Computed values

- LiNi3O6 [C2/m, monoclinic]: r2SCAN+U E_form -1.05 eV per atom
- TiBH [R-3m, rhombohedral]: r²SCAN E_form -0.82 eV per atom